Computed values

| Crystal | Space group | Theory | Remark | Result |
|---|---|---|---|---|
| tetragonal HfTi$_{4}$Zn | P4/mmm, tetragonal | DFT (r2SCAN) | - | reflectance (λ = 450 nm) 48 %; reflectance (λ = 550 nm) 52 %; reflectance (λ = 633 nm) 59 %; reflectance (λ = 650 nm) 59 % |
| CsZn4SbO7 | P63mc | DFT (r2SCAN) | - | average Cs Bader charge 0.83 e; average Zn Bader charge 1.30 e; average Sb Bader charge 3.03 e; average O Bader charge -1.29 e |
| monoclinic LiDyW$_{2}$O$_{8}$ (lithium dysprosium double tungstate) | P2/c, monoclinic | DFT (r2SCAN) | 4f levels left out | hydrostatic pressure coefficient of the energy gap 1.2 meV/GPa; computed volumetric deformation potential of the energy gap -0.09 eV; computed slope of the minimum direct gap vs. ln(V/V$_{0}$) 0.13 eV; bulk modulus B 80.1 GPa |
| tetragonal Ti$_{2}$MnCu | P4/mmm, tetragonal | DFT (r2SCAN) | - | cell volume per atom 14.4 Å^3/atom |